DFT results

[DFT-PBEsol] TiSb₂ (P4/nmm, tetragonal): resistivity at 300 K = 63.9 μΩ cm
[DFT-PBEsol] InNbO₄ (P2/c, monoclinic): elastic Debye temperature = 469.8 K
[DFT (r2SCAN)] CuHfSn (P6₃mc, hexagonal), constrained to the CuTiSn lattice: resistivity times mean free path, ρλ (along c) = 10.98 10⁻¹⁶ Ω m²
[DFT-PBEsol] BeCaSnSiP4 (I-4) (remark: doubtful): mean electronic relative permittivity = 10.82, long-wavelength refractive index (mean over directions) = 3.289
[DFT-PBEsol] HfPdGe₂ (P4/mmm, tetragonal): resistivity times mean free path, ρλ (mean over directions) = 9.169 10⁻¹⁶ Ω m², resistivity times mean free path, ρλ (in the basal plane) = 11.04 10⁻¹⁶ Ω m², resistivity times mean free path, ρλ (along c) = 6.848 10⁻¹⁶ Ω m², Poisson's ratio (Hill average) = 0.422
[hybrid DFT (HSE06)] Ni4SeTe3 (R3m): density of states within about 0.2 eV of the Fermi level = 0.514 states/eV per atom
[MACE-MPA-0 (machine-learned potential)] K2LiNbO4 (I-4) (remark: doubtful: it relaxed to a cell whose proportions differ from the given one's by over 8%): volume = 17.6 Å³/atom
[HISS] Te₂Se (P6₃mc, hexagonal), under 1.5 GPa pressure: calculated smallest direct gap = 0.851 eV
[SOGGA] ScHfZn4 (P4/mmm): density of states within about 0.2 eV of the Fermi level = 0.662 states/eV per atom
[DFT (r2SCAN)] AlAsO4 (P3121), +1.5% biaxial strain in the (0001) plane, other dimensions held: energy relative to the unstrained cell = 1.413 meV/atom, mean in-plane stress, positive in tension = 1.064 GPa
[DFT (LDA)] Mg₃ZrPt₄ (Im3̄m, cubic): density of states within about 0.2 eV of the Fermi level = 0.555 states/eV per atom
[DFT (r2SCAN)] ScSb₂SeS₃Br (Cm, monoclinic): mean distance from S to its 3 nearest neighbours = 2.582 Å, mean distance from Se to its 3 nearest neighbours = 2.694 Å
[PET-OMAD-S+D3(BJ) (machine-learned potential)] Ag₂ZnSiS₄ (Pc, monoclinic): formation energy = -0.56 eV/atom
[BEEF-vdW] Ti₂GaP (Cmcm, orthorhombic), constrained to the Zr₂GaP lattice: calculated band gap = 0.00 eV
[MACE-MPA-0 (machine-learned potential)] ZrPt₇ (Fm3̄m, cubic) (remark: without LO-TO splitting): highest zone-center phonon = 179 cm-1
[r²SCAN+rVV10] SnGeMoSiO₆ (R3, rhombohedral): magnetic moment = 0.20 μB/atom
[DFT (LDA)] CuCoP (P4/nmm): volume = 11.3 Å³/atom
[HSEsol] AlBN₂ (Pm, monoclinic), +1.5% equibiaxial strain in (100), other strain components zero: calculated band gap = 2.59 eV
[PET-MAD-S 1.6 (machine-learned potential)] CaCd₂ZnSe₄ (R3m, rhombohedral), under 2 GPa pressure: volume = 27.6 Å³/atom
[r²SCAN+D4] AgZn₂AlSO₃ (Cm, monoclinic): hole mass (harmonic mean over directions) = 2.436 m_e, highest zone-centre vibration of the computed cell = 735.9 cm⁻¹, energy of mixing from AgZn2AlS4 and AgZn2AlO4 in the I-42m structure = 32.05 meV/atom
[HSE06+D3(BJ)] VNIF3 (P-1): calculated band gap = 2.90 eV
[DFT-PBEsol] Cu₂GaScTe₄ (I4̄, tetragonal), constrained to the Cu₂GaAlTe₄ lattice: mean distance to the nearest neighbour = 2.553 Å, mean distance from the Sc site to its 4 nearest neighbours = 2.737 Å
[hybrid DFT (HSE06)] Ti₂MoGa (Fm3̄m, cubic): density of states within about 0.2 eV of the Fermi level = 0.458 states/eV per atom, mean Fermi velocity = 4.516 10⁵ m/s
[vdW-DF2] NiC2N2SeS (Cm): largest spin moment on one atom = 1.309 μB
[DFT-PBEsol] CuSc₄AlTe₈ (P4̄2m, tetragonal): hole mass (harmonic mean over directions) = 0.871 m_e
[rVV10] InSbGeSe₄ (R3m, rhombohedral) (remark: doubtful): electron effective mass = 0.21 m_e
[r²SCAN+rVV10] Ti4WCo3 (P4/mmm): volume = 13.6 Å³/atom
[PET-OMat-S (machine-learned potential)] Ba₃SrZn₂P₂Sb₂ (Pm, monoclinic), constrained to the Ba₃SrZn₂As₂Sb₂ lattice (remark: without LO-TO splitting): highest zone-center phonon = 324 cm-1
[DFT (r2SCAN)] Ag₂ScBO₄ (I4̄, tetragonal): calculated band gap = 1.29 eV
[hybrid DFT (HSE06)] MnCo₃Ga₄ (P4/mmm, tetragonal), +2% uniaxial strain parallel to [001]: volume = 13.1 Å³/atom
[DFT (r2SCAN)] BaMgPd₂Zn₂ (P3̄m1, trigonal), +1% equibiaxial strain in (112̄0), other strain components zero: mean distance to the nearest neighbour = 2.789 Å, shortest distance from Pd to its first shell of neighbours = 2.569 Å, longest distance from Pd to its first shell of neighbours = 2.899 Å
[r²SCAN+rVV10] Ba₂MnO₂Cl₂ (I4/mmm, tetragonal), constrained to the Sr₂MnO₂Cl₂ lattice (remark: without LO-TO splitting): highest zone-center phonon = 477 cm-1